Compound & Case & Method & Remark & Energy relative to AbC AcB stacking [meV per unit cell] \\
\hline
bilayer of ZrSSe (S-Zr-Se from the bottom) in AbC CbA stacking & sites lettered from the bottom, anions in capitals & HSE06-D3(BJ) on r2SCAN+rVV10 geometries & not checked against measurements; sensitive to the layer spacing, which this method didn't relax & 105.58 \\